DFT-HSE06 gives La5RuPb3 (P6_3/mcm) (cell and coordinates from the r²SCAN meta-GGA) an average carrier speed at the Fermi level of 3.01 ×10⁵ m/s.
r2SCAN + spin-orbit coupling gives Nb3Al2C (P4132) (r2SCAN structure) an average carrier speed at the Fermi level of 3.05 ×10⁵ m/s.
DFT-r2SCAN gives Mo5As4 (I4/m) (cell and coordinates from the r²SCAN meta-GGA) an average carrier speed at the Fermi level of 4.35 ×10⁵ m/s.
DFT-r2SCAN gives CaCu5-type LaCu5 (cell and coordinates from the r²SCAN meta-GGA) an average carrier speed at the Fermi level of 5.41 ×10⁵ m/s.
DFT-PBEsol gives Nb2Se3 (P2_1/m) (r2SCAN-optimized geometry with lattice parameters b < a < c) an average carrier speed at the Fermi level of 2.62 ×10⁵ m/s.
LAK gives Heusler Ni2TaGa (cell and coordinates from the r²SCAN meta-GGA) (remark: the lattice has imaginary phonons at 295 K in one or more functionals) an average carrier speed at the Fermi level of 4.42 ×10⁵ m/s.
DFT-HSE06 gives LaCoAl4 (Pmma) (structure optimized with r2SCAN, axes chosen so that a > c > b) an average carrier speed at the Fermi level of 4.82 ×10⁵ m/s.
DFT-HSE06 gives LaCuPb (P6_3/mmc) (cell and coordinates from the r²SCAN meta-GGA) an average carrier speed at the Fermi level of 6.42 ×10⁵ m/s.
DFT-r2SCAN gives LaMgGa (P-62m) (cell and coordinates from the r²SCAN meta-GGA) an average carrier speed at the Fermi level of 3.14 ×10⁵ m/s.
LAK gives SrPd2Bi2 (P4/nmm) (r2SCAN structure) (remark: without dispersion, so weakly bound layers or chains may lie too far apart) an average carrier speed at the Fermi level of 6.21 ×10⁵ m/s.
DFT-PBEsol gives MgRuSn4 (I4/mcm) (cell and coordinates from the r²SCAN meta-GGA) an average carrier speed at the Fermi level of 5.27 ×10⁵ m/s.
DFT-PBEsol gives SrPtAs (P6_3/mmc) (cell and coordinates from the r²SCAN meta-GGA) an average carrier speed at the Fermi level of 6.54 ×10⁵ m/s.
r2SCAN + spin-orbit coupling predicts that Ru2Al3 (I4/mmm) (cell and coordinates from the r²SCAN meta-GGA) has an average carrier speed at the Fermi level of 6.54 ×10⁵ m/s.
DFT-r2SCAN gives Pd16S7 (I-43m) (r2SCAN structure) an average carrier speed at the Fermi level of 1.92 ×10⁵ m/s.
DFT-r2SCAN predicts that HfOsSi (Ima2) (r2SCAN-optimized geometry with lattice parameters c < a < b) has an average carrier speed at the Fermi level of 4.21 ×10⁵ m/s.
r2SCAN + spin-orbit coupling predicts that Mg2Ir5GaB2 (P4/mbm) (cell and coordinates from the r²SCAN meta-GGA) has an average carrier speed at the Fermi level of 6.26 ×10⁵ m/s.
r2SCAN + spin-orbit coupling gives MoPt2-type WPt2 (r²SCAN geometry, a < b < c setting) an average carrier speed at the Fermi level of 6.28 ×10⁵ m/s.
DFT-HSE06 gives LaPd2Si2 (I4/mmm) (cell and coordinates from the r²SCAN meta-GGA) an average carrier speed at the Fermi level of 8.25 ×10⁵ m/s.
DFT-r2SCAN predicts that BaAs3 (C2/m) (DFT structure at the r2SCAN level, a axis longest and c shortest) (remark: without dispersion, so weakly bound layers or chains may lie too far apart; its Fermi surface is small, so slight doping could change this greatly; it has a gap, or nearly one, in some functional, so may be no metal) has an average carrier speed at the Fermi level of 3.19 ×10⁵ m/s.
DFT-PBEsol predicts that Lu4PdGa12 (Im-3m) (cell and coordinates from the r²SCAN meta-GGA) has an average carrier speed at the Fermi level of 7.11 ×10⁵ m/s.
LAK predicts that La4B2CI5 (C2/m) (structure optimized with r2SCAN, axes chosen so that a > c > b) (remark: without dispersion, so weakly bound layers or chains may lie too far apart) has an average carrier speed at the Fermi level of 5.52 ×10⁵ m/s.
DFT-r2SCAN predicts that BaIr2B2 (I4/mmm) (r2SCAN structure) has an average carrier speed at the Fermi level of 5.86 ×10⁵ m/s.
DFT-r2SCAN gives Ni5Ga3Sn2 (Cmcm) (r²SCAN geometry, a < c < b setting) an average carrier speed at the Fermi level of 5.71 ×10⁵ m/s.
DFT-HSE06 gives CaIrSn2 (Cmcm) (r2SCAN structure, axes a < c < b) an average carrier speed at the Fermi level of 7.56 ×10⁵ m/s.